| Formula | Symmetry | Theory | Result |
|---|---|---|---|
| Ti3V3Pd2 | R32 | r²SCAN | magnitude of the V quadrupole coupling constant 5.48 MHz; highest nuclear quadrupole resonance frequency of vanadium 1.17 MHz; electric field gradient (EFG) Vzz at palladium nuclei 0.76 ×10²¹ V/m²; EFG asymmetry parameter η at the Pd site 0.00; magnitude of the Pd quadrupole coupling constant 12.2 MHz; highest nuclear quadrupole resonance frequency of palladium 3.65 MHz |
| CaBi2NbO8 | Cmmm | r²SCAN | magnitude of the Bi quadrupole coupling constant 169 MHz; highest nuclear quadrupole resonance frequency of bismuth 27.1 MHz; electric field gradient (EFG) Vzz at niobium nuclei 12.4 ×10²¹ V/m²; EFG asymmetry parameter η at the Nb site 0.29; magnitude of the Nb quadrupole coupling constant 95.8 MHz; highest nuclear quadrupole resonance frequency of niobium 15.9 MHz |
| Ti(HPO3)2 | P-3 | r²SCAN+U+rVV10 | magnitude of the O quadrupole coupling constant 5.53 MHz; highest nuclear quadrupole resonance frequency of oxygen 1.66 MHz |
| BaCaMgAsP | Cmc21 | r²SCAN+rVV10 | magnitude of the Ca quadrupole coupling constant 1.61 MHz; highest nuclear quadrupole resonance frequency of calcium 0.344 MHz; electric field gradient (EFG) Vzz at magnesium nuclei -1.06 ×10²¹ V/m²; EFG asymmetry parameter η at the Mg site 0.87; magnitude of the Mg quadrupole coupling constant 5.09 MHz; highest nuclear quadrupole resonance frequency of magnesium 1.37 MHz |
| SrAg4Sb2 | R-3m | r²SCAN | magnitude of the Sb quadrupole coupling constant 25.9 MHz; highest nuclear quadrupole resonance frequency of antimony 7.78 MHz |
| LaRhGa2Al4 | P4/mmm | r²SCAN | magnitude of the Al quadrupole coupling constant 8.28 MHz; highest nuclear quadrupole resonance frequency of aluminum 2.45 MHz |
| CaScMo2O8 | I-4 | r²SCAN+U | magnitude of the Sc quadrupole coupling constant 13.3 MHz; highest nuclear quadrupole resonance frequency of scandium 2.86 MHz |
| Cs2K4Mg2O5 | C2/m | r²SCAN | magnitude of the Mg quadrupole coupling constant 31.7 MHz; highest nuclear quadrupole resonance frequency of magnesium 9.47 MHz |
| Y6PdBi2 | P-62m | r²SCAN+rVV10 | magnitude of the Bi quadrupole coupling constant 78.8 MHz; highest nuclear quadrupole resonance frequency of bismuth 13.1 MHz |
| CsMn2V2O7Cl | Pma2 | r²SCAN+U | magnitude of the V quadrupole coupling constant 3.14 MHz; highest nuclear quadrupole resonance frequency of vanadium 0.662 MHz; electric field gradient (EFG) Vzz at chlorine nuclei -6.82 ×10²¹ V/m²; EFG asymmetry parameter η at the Cl site 0.74; magnitude of the Cl quadrupole coupling constant 13.5 MHz; highest nuclear quadrupole resonance frequency of chlorine 7.32 MHz |
| Rb2Cu3InF12 | C2/m | r²SCAN | magnitude of the In quadrupole coupling constant 192 MHz; highest nuclear quadrupole resonance frequency of indium 29.4 MHz |
| FrCoTiOF5 | Imma | r²SCAN+U | magnitude of the O quadrupole coupling constant 0.086 MHz; highest nuclear quadrupole resonance frequency of oxygen 0.025 MHz |
| CsRb2PaS4 | C2/m | r²SCAN+rVV10 | magnitude of the Rb quadrupole coupling constant 9.04 MHz; highest nuclear quadrupole resonance frequency of rubidium 4.71 MHz; electric field gradient (EFG) Vzz at protactinium nuclei 31.8 ×10²¹ V/m²; EFG asymmetry parameter η at the Pa site 0.65 |
| PdCuAg | C2/m | r²SCAN | magnitude of the Cu quadrupole coupling constant 5.98 MHz; highest nuclear quadrupole resonance frequency of copper 3.02 MHz; electric field gradient (EFG) Vzz at silver nuclei 1.22 ×10²¹ V/m²; EFG asymmetry parameter η at the Ag site 0.01 |
| ordered Na0.5Li1.5TiO3 | C2/m | r²SCAN | magnitude of the Ti quadrupole coupling constant 8.98 MHz; highest nuclear quadrupole resonance frequency of titanium 1.92 MHz |
| C28H24N2O2S | C2 | r²SCAN+rVV10 | magnitude of the N quadrupole coupling constant 4.75 MHz; highest nuclear quadrupole resonance frequency of nitrogen 3.62 MHz; electric field gradient (EFG) Vzz at sulfur nuclei -28.2 ×10²¹ V/m²; EFG asymmetry parameter η at the S site 0.59; magnitude of the S quadrupole coupling constant 47.3 MHz; highest nuclear quadrupole resonance frequency of sulfur 25.0 MHz |
| Ca2CoIr2 | Immm | r²SCAN | magnitude of the Co quadrupole coupling constant 16.5 MHz; highest nuclear quadrupole resonance frequency of cobalt 3.38 MHz |
| Fr4OBr2 | I4/mmm | r²SCAN+rVV10 | magnitude of the Br quadrupole coupling constant 22.8 MHz; highest nuclear quadrupole resonance frequency of bromine 11.4 MHz |
| C28H28Br2N2O12 | P-1 | r²SCAN+rVV10 | magnitude of the Br quadrupole coupling constant 574 MHz; highest nuclear quadrupole resonance frequency of bromine 288 MHz |
| BaMgAl | C2/m | r²SCAN | magnitude of the Mg quadrupole coupling constant 3.44 MHz; highest nuclear quadrupole resonance frequency of magnesium 0.912 MHz; electric field gradient (EFG) Vzz at aluminum nuclei -0.90 ×10²¹ V/m²; EFG asymmetry parameter η at the Al site 0.73; magnitude of the Al quadrupole coupling constant 3.19 MHz; highest nuclear quadrupole resonance frequency of aluminum 0.882 MHz |
| Cs2NaTl3Cl6 | C2/m | r²SCAN+rVV10 | magnitude of the Na quadrupole coupling constant 1.51 MHz; highest nuclear quadrupole resonance frequency of sodium 0.780 MHz |
| ordered CaPdGa0.5Al0.5 | Ibam | r²SCAN | magnitude of the Pd quadrupole coupling constant 31.3 MHz; highest nuclear quadrupole resonance frequency of palladium 9.40 MHz; electric field gradient (EFG) Vzz at gallium nuclei -2.46 ×10²¹ V/m²; EFG asymmetry parameter η at the Ga site 0.99; magnitude of the Ga quadrupole coupling constant 10.2 MHz; highest nuclear quadrupole resonance frequency of gallium 5.86 MHz |
| Li4CrW2SbO12 | P1 | r²SCAN+U | magnitude of the Sb quadrupole coupling constant 41.0 MHz; highest nuclear quadrupole resonance frequency of antimony 12.0 MHz |
| Ba2MgAu4Sb3 | P-4m2 | r²SCAN+rVV10 | magnitude of the Mg quadrupole coupling constant 2.79 MHz; highest nuclear quadrupole resonance frequency of magnesium 0.836 MHz |